First-principles data

formula, symmetry, case, method, remark, result
GeC2Si5, Amm2, "neutral H interstitial, 32-atom cell", WC, -, density of states N(E) averaged over approximately EF ± 0.4 eV 0.192 states/eV per atom
CaCu2Si2, I4/mmm, -, PBE, -, density of states N(E) averaged over approximately EF ± 0.4 eV 0.320 states/eV per atom
FeVTe4, P-6m2, -, LDA, -, density of states N(E) averaged over approximately EF ± 0.4 eV 0.625 states/eV per atom; spin polarization around the Fermi energy -19.22 %; max. atomic spin moment ms 2.196 μ_B
SrSnP, P4/nmm, "antimony incorporated on the tin sublattice (Sb_Sn), 12.5% Sb doping", optB88-vdW, -, density of states N(E) averaged over approximately EF ± 0.4 eV 0.277 states/eV per atom
SnGeSi, P3m1, "neutral Ge-on-Si antisite (next to 3 Ge and 1 Sn), 24-atom cell", r2SCAN, doubtful, density of states N(E) averaged over approximately EF ± 0.4 eV 0.047 states/eV per atom
Mn6FeCu, Pm-3, "hafnium incorporated on the manganese sublattice (Hf_Mn), 16.7% Hf doping", PBEsol, -, density of states N(E) averaged over approximately EF ± 0.4 eV 1.398 states/eV per atom; spin polarization around the Fermi energy 2.49 %; total magnetization of the cell 3.806 μ_B; max. atomic spin moment ms 1.206 μ_B
WTiSiGe, Pmm2, "neutral germanium on the tungsten site (Ge_W), 32-atom simulation cell", PBEsol, -, density of states N(E) averaged over approximately EF ± 0.4 eV 0.470 states/eV per atom
C54-titanium disilicide, -, "niobium incorporated on the titanium sublattice (Nb_Ti), 1-in-12 replacement", PBE, -, density of states N(E) averaged over approximately EF ± 0.4 eV 0.333 states/eV per atom
Pt5S2Se8, P-3m1, "neutral selenium self-interstitial (Se_i), 45-atom simulation cell", r2SCAN+rVV10, -, density of states N(E) averaged over approximately EF ± 0.4 eV 0.197 states/eV per atom
half-Heusler NiMnSb, F-43m, "copper incorporated on the nickel sublattice (Cu_Ni), 25% Cu doping", PBEsol, -, density of states N(E) averaged over approximately EF ± 0.4 eV 0.307 states/eV per atom; total magnetization of the cell 16.97 μ_B; max. atomic spin moment ms 3.685 μ_B
Cu3Al, P2_1/m, "neutral missing copper atom (v_Cu) (next to 5 Al and 7 Cu), 32-atom simulation cell", revPBE, -, density of states N(E) averaged over approximately EF ± 0.4 eV 0.285 states/eV per atom
Ta6CN2, P312, "neutral O interstitial, 27-atom cell", r2SCAN, -, density of states N(E) averaged over approximately EF ± 0.4 eV 0.327 states/eV per atom
ZrMoS4, P-6m2, "phosphorus incorporated on the sulfur sublattice (P_S) (next to 3 Mo), 1-in-16 replacement", LDA, -, density of states N(E) averaged over approximately EF ± 0.4 eV 0.294 states/eV per atom
WNbS3Te, P3m1, "As substituting for S (site 3 of 3), 8.33% As", PBE+D3(BJ), doubtful, density of states N(E) averaged over approximately EF ± 0.4 eV 0.594 states/eV per atom
Ti2Pd3Si2, R3m, "tungsten incorporated on the titanium sublattice (W_Ti) (11-fold site), 1-in-8 replacement", PBEsol, -, density of states N(E) averaged over approximately EF ± 0.4 eV 0.562 states/eV per atom
TaNbC2, P-6m2, "vanadium incorporated on the tantalum sublattice (site 1 of 2), 1-in-9 replacement", r2SCAN, -, density of states N(E) averaged over approximately EF ± 0.4 eV 0.426 states/eV per atom